Computed values

Calculations on CsBSe2 [C2/c] with r²SCAN+rVV10 yield an electron effective mass in a direction tilted 8 degrees from the perpendicular to the ab plane of 0.46 m0, a conduction-band effective mass at 8° from the a axis of 0.57 m0 and an electron effective mass me* along the b direction of 3.2 m0.
With r²SCAN+rVV10, we obtain for C5H16Cl2O9P2Zn [P-1, No. 2] a conduction-band effective mass at 9° from [111] of 15 m0, a conduction-band effective mass at 12° from [10−1] of 22 m0 and a conduction-band effective mass at 19° from [1−10] of 28 m0.
Calculations on CsRbCu2S2 [P21/m, No. 11] with r²SCAN+rVV10 yield an electron effective mass me* along the b direction of 0.17 m0, an electron effective mass in a direction tilted 8 degrees from the perpendicular to the ab plane of 1.1 m0 and a conduction-band effective mass at 8° from the a axis of 1.1 m0.
Calculations on K3Sr2TaO6 [C2/m, No. 12] with r2SCAN yield an electron effective mass in a direction tilted 13 degrees from the perpendicular to the ab plane of 0.47 m0, a conduction-band effective mass at 13° from the a axis of 0.65 m0 and an electron effective mass me* along the b direction of 0.70 m0.